Computed values

formula  case  theory  remark  result
gaseous Hf(CH2tBu)Cl3  name: trichloro(neopentyl)hafnium  binary-encounter-Bethe (BEB) theory on G0W0 levels//ωB97X-D3(BJ)  not checked against measurements  peak total electron-impact ionization cross section 28.8 Å²; electron energy at the peak of the ionization cross section 70 eV
gaseous TiCl(NH3)  name: amminechlorotitanium  binary-encounter-Bethe (BEB) theory on G0W0 levels//ωB97X-D3(BJ)  not checked against measurements; a ground state's spin is unsure  peak total electron-impact ionization cross section 13.0 Å²; electron energy at the peak of the ionization cross section 64 eV
gaseous NO2  name: nitrogen dioxide  binary-encounter-Bethe (BEB) theory on Hartree-Fock orbitals with an ωB97M-V threshold  this method missed its lab check  peak total electron-impact ionization cross section 3.84 Å²
gaseous GeH2F2  name: difluorogermane  binary-encounter-Bethe (BEB) theory on G0W0 levels//ωB97X-D3(BJ)  this method missed its lab check  peak total electron-impact ionization cross section 5.83 Å²
gaseous MoO2(NH2)(iPr-amd)  name: amido(N,N'-diisopropylacetamidinato)dioxomolybdenum  binary-encounter-Bethe (BEB) theory on G0W0 levels//ωB97X-D3(BJ)  not checked against measurements  peak total electron-impact ionization cross section 37.8 Å²; electron energy at the peak of the ionization cross section 78 eV
gaseous MoCp(allyl)(CO)  name: (allyl)(carbonyl)(cyclopentadienyl)molybdenum  binary-encounter-Bethe (BEB) theory on G0W0 levels//ωB97X-D3(BJ)  not checked against measurements; a ground state's spin is unsure  peak total electron-impact ionization cross section 30.7 Å²; electron energy at the peak of the ionization cross section 71 eV
gaseous HCl  name: hydrogen chloride  binary-encounter-Bethe (BEB) theory on G0W0 levels//ωB97X-D3(BJ)  this method missed its lab check  peak total electron-impact ionization cross section 3.86 Å²
gaseous Se(OMe)  name: methoxoselenium  binary-encounter-Bethe (BEB) theory on Hartree-Fock orbitals with an ωB97M-V threshold  this method missed its lab check  peak total electron-impact ionization cross section 8.08 Å²
gaseous GaMe3(NMe3)  name: trimethyl(trimethylamine)gallium  binary-encounter-Bethe (BEB) theory on G0W0 levels//ωB97X-D3(BJ)  this method missed its lab check  peak total electron-impact ionization cross section 24.7 Å²
gaseous SnH2(NCMe)  name: (acetonitrile)dihydridotin  binary-encounter-Bethe (BEB) theory on Hartree-Fock orbitals with an ωB97M-V threshold  this method missed its lab check  peak total electron-impact ionization cross section 11.6 Å²
gaseous GeMe3(SiH3)  name: trimethyl(silyl)germane  binary-encounter-Bethe (BEB) theory on G0W0 levels//ωB97X-D3(BJ)  this method missed its lab check  peak total electron-impact ionization cross section 18.4 Å²
gaseous SiCl(OMe)2  name: chlorodimethoxosilicon  binary-encounter-Bethe (BEB) theory on Hartree-Fock orbitals with an ωB97M-V threshold  this method missed its lab check  peak total electron-impact ionization cross section 13.9 Å²
gaseous GaMe(OEt)  name: ethoxo(methyl)gallium  binary-encounter-Bethe (BEB) theory on Hartree-Fock orbitals with an ωB97M-V threshold  this method missed its lab check  peak total electron-impact ionization cross section 12.9 Å²
gaseous As(OH)  name: hydroxoarsenic  binary-encounter-Bethe (BEB) theory on G0W0 levels//ωB97X-D3(BJ)  this method missed its lab check  peak total electron-impact ionization cross section 6.03 Å²
gaseous Sb2  name: diantimony  binary-encounter-Bethe (BEB) theory on Hartree-Fock orbitals with an ωB97M-V threshold  this method missed its lab check  peak total electron-impact ionization cross section 11.4 Å²
gaseous SeCl(OMe)  name: chloro(methoxo)selenium  binary-encounter-Bethe (BEB) theory on G0W0 levels//ωB97X-D3(BJ)  this method missed its lab check  peak total electron-impact ionization cross section 12.2 Å²
gaseous Ca(allyl)  name: (allyl)calcium  binary-encounter-Bethe (BEB) theory on G0W0 levels//ωB97X-D3(BJ)  this method missed its lab check  peak total electron-impact ionization cross section 13.4 Å²
gaseous ScCl2(NHtBu)  name: (tert-butylamido)dichloroscandium  binary-encounter-Bethe (BEB) theory on Hartree-Fock orbitals with an ωB97M-V threshold  not checked against measurements  peak total electron-impact ionization cross section 21.8 Å²; electron energy at the peak of the ionization cross section 74 eV
gaseous GaCl3(NCMe)  name: (acetonitrile)trichlorogallium  binary-encounter-Bethe (BEB) theory on G0W0 levels//ωB97X-D3(BJ)  this method missed its lab check  peak total electron-impact ionization cross section 19.2 Å²
gaseous SiH(OEt)2  name: diethoxohydridosilicon  binary-encounter-Bethe (BEB) theory on Hartree-Fock orbitals with an ωB97M-V threshold  this method missed its lab check  peak total electron-impact ionization cross section 16.6 Å²
gaseous GeF(NH2)  name: amidofluorogermanium  binary-encounter-Bethe (BEB) theory on Hartree-Fock orbitals with an ωB97M-V threshold  this method missed its lab check  peak total electron-impact ionization cross section 6.44 Å²
gaseous Al(nPr)Cl  name: chloro(propyl)aluminium  binary-encounter-Bethe (BEB) theory on G0W0 levels//ωB97X-D3(BJ)  this method missed its lab check  peak total electron-impact ionization cross section 15.9 Å²
gaseous Ru(dmpd)  name: (2,4-dimethylpentadienyl)ruthenium  binary-encounter-Bethe (BEB) theory on G0W0 levels//ωB97X-D3(BJ)  not checked against measurements  peak total electron-impact ionization cross section 28.4 Å²; electron energy at the peak of the ionization cross section 68 eV
gaseous borazine  -  binary-encounter-Bethe (BEB) theory on G0W0 levels//ωB97X-D3(BJ)  this method missed its lab check  peak total electron-impact ionization cross section 13.2 Å²
gaseous CH2I2  name: diiodomethane  binary-encounter-Bethe (BEB) theory on G0W0 levels//ωB97X-D3(BJ)  this method missed its lab check  peak total electron-impact ionization cross section 13.9 Å²
gaseous Zn(NHMe)  name: (methylamido)zinc  binary-encounter-Bethe (BEB) theory on G0W0 levels//ωB97X-D3(BJ)  this method missed its lab check  peak total electron-impact ionization cross section 9.20 Å²
gaseous CH3Br  name: bromomethane  binary-encounter-Bethe (BEB) theory on Hartree-Fock orbitals with an ωB97M-V threshold  this method missed its lab check  peak total electron-impact ionization cross section 7.28 Å²
gaseous Ga(OH)  name: hydroxogallium  binary-encounter-Bethe (BEB) theory on G0W0 levels//ωB97X-D3(BJ)  this method missed its lab check  peak total electron-impact ionization cross section 5.47 Å²
gaseous CH3OO  name: methylperoxyl radical  binary-encounter-Bethe (BEB) theory on G0W0 levels//ωB97X-D3(BJ)  this method missed its lab check  peak total electron-impact ionization cross section 6.07 Å²
gaseous Hf(NCO)3  name: tris(isocyanato)hafnium  binary-encounter-Bethe (BEB) theory on G0W0 levels//ωB97X-D3(BJ)  not checked against measurements  peak total electron-impact ionization cross section 18.0 Å²; electron energy at the peak of the ionization cross section 87 eV
gaseous S(OEt)2  name: diethoxosulfur  binary-encounter-Bethe (BEB) theory on Hartree-Fock orbitals with an ωB97M-V threshold  this method missed its lab check  peak total electron-impact ionization cross section 16.5 Å²
gaseous ScHEt2  name: diethylhydridoscandium  binary-encounter-Bethe (BEB) theory on G0W0 levels//ωB97X-D3(BJ)  not checked against measurements  peak total electron-impact ionization cross section 17.4 Å²; electron energy at the peak of the ionization cross section 68 eV